compound & case & theory & result \\
\hline
NH$_2$ adsorbate on IrSi(011) with Si termination, indexed with axes b < a < c & - & rev-vdW-DF2 & nearest-neighbour N_ads–Si_surf distance 1.72 Å; d(N–H) in the adsorbate 1.02 Å \\
NH$_2$ on the bare CoSi$_2$(111) surface, terminated by a complete Si-Co-Si trilayer & molecular adsorption, coverage 0.91 nm⁻² & rev-vdW-DF2 & shortest interfacial N-Si bond, adsorbate N to substrate Si 1.79 Å \\
atomic N adsorbed on Ni/Si-terminated NiSi(010) (axes b < a < c) & - & rev-vdW-DF2 & nearest-neighbour N_ads–Si_surf distance 1.74 Å; nearest-neighbour N_ads–Ni_surf distance 2.00 Å \\